First-principles data

PBEsol ΔSCF on HSE06 geometries gives an Al atom (bonded to 4 O at 1.69 to 1.82 Å; 3.3 Å from the defect's centre; 2.7 Å into the amorphous Al2O3 from the interface) at a Si dangling bond (backed by two Si and one O) with P in place of the Si (charge 0; 0.5 Å into the Si from the interface) in a stack of Al2O3-covered Si(001) (remark: atoms' shifts narrowly missed their lab check; one small model of the interface; the frozen core made Al's shifts 12% off in test molecules) a core-level Al 2p binding-energy shift (relative to the mean line inside the amorphous Al2O3 without the defect) of -0.93 eV, an initial-state part of the Al 2p shift (relative to the mean line inside the amorphous Al2O3 without the defect) of -0.78 eV and a final-state (screening) part of the Al 2p shift (relative to the mean line inside the amorphous Al2O3 without the defect) of -0.15 eV.